Computed values

Crystal; Space group; Case; Method; Ir quadrupole splitting [mm/s]; EFG tensor eigenvalue V_zz for Ir [×10²¹ V/m²]; EFG asymmetry parameter η at the Ir site
La2IrGa2; C2/m; 193Ir Mössbauer resonance; r2SCAN meta-GGA; 2.99; 17.9; 0.73
La2IrInC; P4/mmm; 193Ir Mössbauer resonance; r2SCAN meta-GGA; -10.66; -69.1; 0.00
Sr6IrZn; C2/m; 193Ir Mössbauer resonance; r2SCAN+rVV10; 0.26; 1.59; 0.64
Fe3IrSi4; R3; 193Ir Mössbauer spectrum; r2SCAN meta-GGA; 1.25; 8.07; 0.11